Crystal, Space group, Case, Method, Limiting barrier from CdTe by HSE06 [eV], Barrier for electrons from CdTe by HSE06 at the most stable face [eV], Barrier for holes from CdTe by HSE06 at the most stable face [eV]
SrCd2Br6, R-3, (0001) surface, "band alignment (HSE06, as a correction to r2SCAN+rVV10)", 0.31, 0.31, 2.32